First-principles data

With scalar-relativistic MP2, we obtain for a single gas-phase pair of neutral B and W atoms (lowest state found, E(AB) − E(A) − E(B)) (remark: not checked against measurements; lacks spin-orbit coupling, which matters here) an interaction energy ΔE_int at 0.7 Å of 187.4 eV, an interaction energy ΔE_int at 0.8 Å of 110.3 eV, an interaction energy ΔE_int at 0.9 Å of 65.36 eV, an interaction energy ΔE_int at 1 Å of 38.85 eV, an interaction energy ΔE_int at 1.1 Å of 22.64 eV and an interaction energy ΔE_int at 1.2 Å of 12.83 eV. With scalar-relativistic LDA, we obtain for a single gas-phase pair of neutral Al and Cs atoms (lowest state found, E(AB) − E(A) − E(B)) (remark: not checked against measurements) an interaction energy ΔE_int at 2 Å of 4.098 eV, an interaction energy ΔE_int at 2.2 Å of 1.748 eV, an interaction energy ΔE_int at 2.4 Å of 0.482 eV, an interaction energy ΔE_int at 2.6 Å of -0.195 eV and an interaction energy ΔE_int at 2.8 Å of -0.529 eV. Calculations on a single gas-phase pair of neutral Zn and Ta atoms (lowest state found, E(AB) − E(A) − E(B)) with scalar-relativistic CCSD(T) (remark: not checked against measurements) yield an interaction energy ΔE_int at 0.8 Å of 428.5 eV and an interaction energy ΔE_int at 0.9 Å of 255.5 eV. Calculations on a single gas-phase pair of neutral B and Si atoms (lowest state found, E(AB) − E(A) − E(B)) with scalar-relativistic CCSD(T) (remark: not checked against measurements) yield an interaction energy ΔE_int at 1.3 Å of 4.528 eV, an interaction energy ΔE_int at 1.5 Å of -0.441 eV and an interaction energy ΔE_int at 1.6 Å of -1.852 eV. Calculations on an isolated pair of neutral Ti and Kr atoms (lowest electronic state found, relative to the separate atoms) with scalar-relativistic CCSD(T) (remark: not checked against measurements) yield an interaction energy ΔE_int at 0.4 Å of 2671.6 eV, an interaction energy ΔE_int at 0.45 Å of 1876.7 eV, an interaction energy ΔE_int at 0.5 Å of 1361.9 eV, an interaction energy ΔE_int at 0.6 Å of 783.3 eV, an interaction energy ΔE_int at 0.7 Å of 487.4 eV and an interaction energy ΔE_int at 0.8 Å of 311.8 eV. Calculations on a single gas-phase pair of neutral Cd and Hf atoms (lowest state found, E(AB) − E(A) − E(B)) with scalar-relativistic CCSD(T) (remark: not checked against measurements) yield an interaction energy ΔE_int at 0.45 Å of 5354.7 eV, an interaction energy ΔE_int at 0.9 Å of 406.7 eV and an interaction energy ΔE_int at 1 Å of 252.1 eV. With scalar-relativistic Hartree-Fock, we obtain for a single gas-phase pair of neutral F and Ir atoms (lowest state found, E(AB) − E(A) − E(B)) (remark: not checked against measurements; lacks spin-orbit coupling, which matters here) an interaction energy ΔE_int at 0.8 Å of 177.2 eV, an interaction energy ΔE_int at 0.9 Å of 106.2 eV, an interaction energy ΔE_int at 1 Å of 64.13 eV, an interaction energy ΔE_int at 1.1 Å of 37.84 eV, an interaction energy ΔE_int at 1.2 Å of 21.37 eV and an interaction energy ΔE_int at 1.3 Å of 11.28 eV. With scalar-relativistic r²SCAN, we obtain for a single gas-phase pair of neutral Ar and Cd atoms (lowest state found, E(AB) − E(A) − E(B)) (remark: not checked against measurements) an interaction energy ΔE_int at 2.2 Å of 1.970 eV, an interaction energy ΔE_int at 2.4 Å of 1.076 eV, an interaction energy ΔE_int at 2.6 Å of 0.592 eV, an interaction energy ΔE_int at 2.8 Å of 0.322 eV, an interaction energy ΔE_int at 3 Å of 0.171 eV and an interaction energy ΔE_int at 3.25 Å of 0.073 eV. Calculations on a single gas-phase pair of neutral Os and Pt atoms (lowest state found, E(AB) − E(A) − E(B)) with scalar-relativistic MP2 (remark: not checked against measurements; lacks spin-orbit coupling, which matters here; less sure, as one determinant describes the pair poorly) yield an interaction energy ΔE_int at 2 Å of -2.491 eV and an interaction energy ΔE_int at 2.2 Å of -3.113 eV. Calculations on a single gas-phase pair of neutral O and Bi atoms (lowest state found, E(AB) − E(A) − E(B)) with scalar-relativistic MP2 (remark: not checked against measurements) yield an interaction energy ΔE_int at 0.7 Å of 351.5 eV and an interaction energy ΔE_int at 0.8 Å of 213.9 eV. Calculations on a single gas-phase pair of neutral Si and Cl atoms (lowest state found, E(AB) − E(A) − E(B)) with scalar-relativistic LDA (remark: not checked against measurements) yield an interaction energy ΔE_int at 0.4 Å of 1141.8 eV, an interaction energy ΔE_int at 0.45 Å of 828.7 eV, an interaction energy ΔE_int at 0.5 Å of 611.5 eV, an interaction energy ΔE_int at 0.6 Å of 354.3 eV, an interaction energy ΔE_int at 0.7 Å of 221.1 eV and an interaction energy ΔE_int at 0.8 Å of 146.1 eV. Calculations on a single gas-phase pair of neutral Mn and Mo atoms (lowest state found, E(AB) − E(A) − E(B)) with scalar-relativistic PBE0 (remark: not checked against measurements) yield an interaction energy ΔE_int at 0.6 Å of 960.5 eV, an interaction energy ΔE_int at 0.7 Å of 525.9 eV, an interaction energy ΔE_int at 0.8 Å of 289.7 eV, an interaction energy ΔE_int at 0.9 Å of 164.4 eV, an interaction energy ΔE_int at 1 Å of 95.34 eV and an interaction energy ΔE_int at 1.1 Å of 55.56 eV. With scalar-relativistic ωB97M-V, we obtain for an isolated pair of neutral Ni and In atoms (lowest electronic state found, relative to the separate atoms) (remark: not checked against measurements) an interaction energy ΔE_int at 0.7 Å of 627.9 eV, an interaction energy ΔE_int at 0.8 Å of 382.4 eV, an interaction energy ΔE_int at 0.9 Å of 241.1 eV, an interaction energy ΔE_int at 1 Å of 153.9 eV, an interaction energy ΔE_int at 1.1 Å of 98.40 eV and an interaction energy ΔE_int at 1.2 Å of 62.51 eV. Calculations on an isolated pair of neutral Kr and Tl atoms (lowest electronic state found, relative to the separate atoms) with scalar-relativistic r²SCAN (remark: not checked against measurements; lacks spin-orbit coupling, which matters here) yield an interaction energy ΔE_int at 1.8 Å of 12.79 eV, an interaction energy ΔE_int at 2 Å of 6.486 eV, an interaction energy ΔE_int at 2.2 Å of 3.281 eV, an interaction energy ΔE_int at 2.4 Å of 1.624 eV, an interaction energy ΔE_int at 2.6 Å of 0.768 eV and an interaction energy ΔE_int at 2.8 Å of 0.332 eV. With scalar-relativistic MP2, we obtain for a single gas-phase pair of neutral Ca and In atoms (lowest state found, E(AB) − E(A) − E(B)) (remark: not checked against measurements) an interaction energy ΔE_int at 2.2 Å of 2.269 eV, an interaction energy ΔE_int at 2.4 Å of 1.048 eV, an interaction energy ΔE_int at 2.6 Å of 0.489 eV and an interaction energy ΔE_int at 2.8 Å of 0.143 eV. Calculations on a single gas-phase pair of neutral Se and Kr atoms (lowest state found, E(AB) − E(A) − E(B)) with scalar-relativistic LDA (remark: not checked against measurements) yield an interaction energy ΔE_int at 0.7 Å of 612.2 eV, an interaction energy ΔE_int at 0.8 Å of 367.5 eV, an interaction energy ΔE_int at 0.9 Å of 233.9 eV, an interaction energy ΔE_int at 1 Å of 154.1 eV, an interaction energy ΔE_int at 1.1 Å of 102.8 eV and an interaction energy ΔE_int at 1.2 Å of 68.50 eV. Calculations on an isolated pair of neutral Zr and Hg atoms (lowest electronic state found, relative to the separate atoms) with scalar-relativistic ωB97M-V (remark: not checked against measurements) yield an interaction energy ΔE_int at 2.4 Å of 0.894 eV, an interaction energy ΔE_int at 2.6 Å of 0.286 eV and an interaction energy ΔE_int at 2.8 Å of 0.003 eV. With scalar-relativistic LDA, we obtain for an isolated pair of neutral Sb and Pt atoms (lowest electronic state found, relative to the separate atoms) (remark: not checked against measurements) an interaction energy ΔE_int at 0.4 Å of 8572.5 eV, an interaction energy ΔE_int at 0.45 Å of 5964.9 eV, an interaction energy ΔE_int at 0.5 Å of 4296.0 eV, an interaction energy ΔE_int at 0.6 Å of 2389.1 eV, an interaction energy ΔE_int at 0.7 Å of 1374.3 eV and an interaction energy ΔE_int at 0.8 Å of 812.6 eV. With scalar-relativistic CCSD(T), we obtain for a single gas-phase pair of neutral Al and Kr atoms (lowest state found, E(AB) − E(A) − E(B)) (remark: not checked against measurements) an interaction energy ΔE_int at 1.3 Å of 33.91 eV, an interaction energy ΔE_int at 1.4 Å of 23.58 eV, an interaction energy ΔE_int at 1.5 Å of 16.41 eV, an interaction energy ΔE_int at 1.6 Å of 11.48 eV, an interaction energy ΔE_int at 1.8 Å of 5.762 eV and an interaction energy ΔE_int at 2 Å of 3.017 eV. With scalar-relativistic MP2, we obtain for an isolated pair of neutral N and W atoms (lowest electronic state found, relative to the separate atoms) (remark: not checked against measurements) an interaction energy ΔE_int at 0.5 Å of 768.3 eV and an interaction energy ΔE_int at 0.6 Å of 422.2 eV. Calculations on a single gas-phase pair of neutral C and Hf atoms (lowest state found, E(AB) − E(A) − E(B)) with scalar-relativistic r²SCAN (remark: not checked against measurements) yield an interaction energy ΔE_int at 0.2 Å of 6932.1 eV, an interaction energy ΔE_int at 0.25 Å of 4206.8 eV, an interaction energy ΔE_int at 0.3 Å of 2736.1 eV, an interaction energy ΔE_int at 0.35 Å of 1846.8 eV, an interaction energy ΔE_int at 0.4 Å of 1276.5 eV and an interaction energy ΔE_int at 0.45 Å of 904.0 eV. Calculations on an isolated pair of neutral Ru and Ag atoms (lowest electronic state found, relative to the separate atoms) with scalar-relativistic r²SCAN (remark: not checked against measurements) yield an interaction energy ΔE_int at 0.8 Å of 566.3 eV, an interaction energy ΔE_int at 0.9 Å of 337.1 eV, an interaction energy ΔE_int at 1 Å of 207.9 eV, an interaction energy ΔE_int at 1.1 Å of 132.0 eV, an interaction energy ΔE_int at 1.2 Å of 85.23 eV and an interaction energy ΔE_int at 1.3 Å of 55.04 eV. With scalar-relativistic MP2, we obtain for a single gas-phase pair of neutral Xe and Lu atoms (lowest state found, E(AB) − E(A) − E(B)) (remark: not checked against measurements) an interaction energy ΔE_int at 0.4 Å of 8313.1 eV, an interaction energy ΔE_int at 0.8 Å of 747.6 eV, an interaction energy ΔE_int at 0.9 Å of 464.9 eV, an interaction energy ΔE_int at 1 Å of 302.2 eV, an interaction energy ΔE_int at 1.1 Å of 201.7 eV and an interaction energy ΔE_int at 1.2 Å of 136.2 eV. Calculations on a single gas-phase pair of neutral Si and P atoms (lowest state found, E(AB) − E(A) − E(B)) with scalar-relativistic LDA (remark: not checked against measurements) yield an interaction energy ΔE_int at 0.4 Å of 1023.0 eV, an interaction energy ΔE_int at 0.45 Å of 772.3 eV, an interaction energy ΔE_int at 0.5 Å of 568.3 eV, an interaction energy ΔE_int at 0.6 Å of 321.0 eV, an interaction energy ΔE_int at 0.7 Å of 193.3 eV and an interaction energy ΔE_int at 0.8 Å of 123.0 eV.